DFT results

With r²SCAN, we obtain for Cs<sub>2</sub>HgSnSe<sub>4</sub> (No. 82) an electron effective mass m* of 0.35 m_e.
With HSE, we obtain for GaAl<sub>3</sub>As<sub>3</sub>Sb (No. 156) (+1.2% biaxial strain in the (0001) plane) a theoretical minimum direct energy gap of 0.811 eV, a strain energy of 3.353 meV per atom and an avg. in-plane stress (+ = tension) of 1.793 GPa.
Calculations on VPt (No. 123) (+1.5% biaxial strain in the (100) plane) with LDA (remark: without LO-TO splitting) yield a highest phonon wavenumber at q = 0 (without LO–TO splitting) of 214 1/cm.
Calculations on IrPtSi (No. 216) with GGA-PBEsol yield a K<sub>0</sub> of 261 GPa.